hafnon (HfSiO₄), aluminum–silicon defect pair (Al(Si)–Si(Hf)), charge -2, spin 1/2, about C1 symmetry, nucleus: Si with 3 O at 1.67 to 1.77 Å, part of the defect and with the most spin | r2SCAN on HSE06 geometries (remark: the isotropic part lacks core polarization) | isotropic part of the ²⁹Si hyperfine tensor -2384 MHz | axial spin-dipolar term b of the ²⁹Si A-tensor (A∥ = a_iso + 2b) -53.9 MHz